First-principles data

When monoclinic potassium hexachlorostannate(IV) is calculated with DFT (PBEsol), the closest interatomic contact involving tin is 2.441 angstrom.

We ran r2SCAN meta-GGA on cadmium metastannate (CdSnO3) (Cm) and found that its closest interatomic contact involving tin is 1.983 angstrom.

When zinc metastannate (ZnSnO3) (Cm) is calculated with DFT (PBE), the closest interatomic contact involving tin is 1.936 angstrom.